Calculated properties

When a surface O atom (bonded to Si, and to Ru of the adsorbate; 0.5 Å below the adsorbate-free surface's top heavy atom) beside the adsorbed product of the step O-Ru(C5H5)(CO)2* + H2O → O-Ru(OH)(CO)2* + CpH (earlier: RuCpEt(CO)2 binds at O-H and loses Et as C2H6) on α-cristobalite SiO$_2$(101) with 4.9 Q³ silanols/nm² (adsorption density 0.61 nm⁻²) is calculated with r2SCAN ΔSCF on r2SCAN+rVV10 geometries (remark: its lab check passed, but had no case like this; the product may have lower forms), the O 1s BE (vs. E$_{vac}$ of the adsorbate-free surface, one-point calibration to experiment) is 536.35 eV, the O 1s relative binding energy (substrate line set to zero) is -1.62 eV, the initial-state part of BE(O 1s) − BE(substrate O 1s) is -0.75 eV and the O 1s XPS shift due to final-state effects, measured from the substrate's own peak is -0.87 eV.